DFT results

1. Ge-doped InGaZnO4 (R3m, 11.1% of In sites substituted, 1.4×10²¹ cm⁻³), Ga and Zn ordered into separate layers, periodic impurities in the neutral charge state, lattice vectors from r2SCAN before doping, SOC off: r²SCAN (remark: not checked against measurements) rms electron–impurity matrix element times supercell volume at momentum transfer 0.73 Å⁻¹, 1.51 eV from the band edge 15 eV Å³
2. gas-phase reaction BCl2(OEt) → BCl2(OH) + C2H4: CCSD(T)//PBE0-D3(BJ) (remark: not checked against measurements) enthalpy of activation at 298 K (one step) 256.1 kJ mol⁻¹